When an O atom (bonded to 1 In, 1 Ga and 1 Zn; 3.11 Å from the defect) at an O vacancy holding one H (charge -1; as H on metal; the missing O was bonded to 2 In and 2 Zn; nearest metals Zn at 1.7 Å, Zn at 1.9 Å, In at 2.4 Å, Zn at 2.5 Å and Ga at 3.2 Å) in amorphous In-Ga-Zn oxide (In:Ga:Zn = 3:1:1) is calculated with r2SCAN (remark: such values missed their lab check; a learned potential made the glass; it may ionize in a larger cell; metals trap two of the electrons, and in HSE06 such forms are almost never as stable as charge +1; includes a lasting rearrangement of the glass), the ¹⁷O QCC (C_Q) is 3.97 MHz and the EFG tensor asymmetry is 0.79. When a Cl atom (bonded to 2 La of the surface; accepting an H bond from O) of reacted HCl (split into Cl (on La) and H (on O)) on hexagonal La$_2$O$_3$ with a bare (0001) surface (surface coverage 0.83 nm⁻²) is calculated with r2SCAN on r2SCAN+rVV10 geometries (remark: other products may be lower; a little less sure, as it converged slowly), the Bader charge on core-ionised Cl, counting the hole's positive charge is 0.01 e and the Bader electrons gained by the adsorbate upon core-hole creation (overestimates the charge transfer) is 0.20. When a C atom (in C2H5; bonded to 3 H and C) of reacted C2H6 (split into C2H5 (on Si) and H (on N)) on bare β-Si3N4(0001) (coverage 0.67 per nm²) is calculated with r2SCAN ΔSCF on r2SCAN+rVV10 geometries (remark: its lab check passed, but had no case like this; the surface is metastable, as it has a lower form; other products may be lower), the C 1s core ionization energy (relative to the vacuum level of the surface with no adsorbate, calibrated using one experimental peak) is 289.91 eV. When S on As's site next to interstitial H in zinc-blende GaAs (space group F-43m) (net spin 0 μB at charge +2 and 1 μB at charge +1, in a metastable form at charge +2) is calculated with r2SCAN + one-dimensional multiphonon theory with HSE06 coupling (remark: one charge is never the lowest (negative U); the pair isn't bound at some charges; the carrier changes its orbital on the way; depends on where the coupling is taken; such values missed their lab check badly, and real capture can be far faster), the hole-capture cross section of the +1 charge state at room temperature, direct multiphonon process is 6.9e-18 cm². When an O atom (bonded to 1 In and 2 Ga at 1.83 to 2.17 Å) (the lower in coupling of 2 such) in amorphous In-Ga-Zn-O (In:Ga:Zn = 1:2:1) (sample 5, generated by quenching, no defect introduced) is calculated with r2SCAN (remark: such values missed their lab check; a learned potential made the glass), the ¹⁷O QCC (C_Q) is 5.34 MHz and the EFG tensor asymmetry is 0.37. When Nd-substituted Pbca ZrO$_2$ (antipolar orthorhombic), Nd/(all cations) = 6.25%, compensating O vacancy site fraction = 1.56% (lattice-matched to the polar phase's (001) plane under -2% biaxial strain, own minimum-energy orientation, cation disorder from a single Zr$_{30}$Nd$_2$O$_{63}$ SQS) is calculated with PBEsol (remark: not checked against measurements), the shortest cell edge in the pseudocubic setting is 4.972 angstrom, the pseudocubic lattice parameter b$_{pc}$, with a$_{pc}$ ≤ b$_{pc}$ ≤ c$_{pc}$ is 5.173 angstrom and the pseudocubic long-axis length is 5.281 angstrom. We ran r2SCAN on an O atom (neighbours Ga at 1.83 Å (which has 4 O), Ga at 1.84 Å (4 O), In at 2.33 Å (4 O); 3.62 Å from the defect) at an O vacancy (charge 0; the missing O was bonded to 1 In, 1 Ga and 1 Zn; nearest metals Zn at 1.5 Å, In at 1.6 Å, Ga at 2.6 Å, Ga at 3.3 Å and In at 3.7 Å) in amorphous phase of InGaZnO$_4$ (3 K/ps quench) (remark: not checked against measurements; a learned potential made the glass; with the core hole its sign may differ) and found that its initial-state ΔBE(O 1s) vs. the O mean in the defect-free film is 0.07 eV and its initial-state oxygen 1s core-electron binding energy minus that of the same atom without the defect is -0.43 eV. When Mg-for-Si substitution at the (113) twin interface in TiSi$_2$ with the C54 structure (A = 0.72 nm² per solute, unit cell set with c > b > a) is calculated with r2SCAN (remark: not checked against measurements), the energy of the solute at its most stable segregation site minus that on a substitutional site in bulk TiSi$_2$ is -1.62 eV.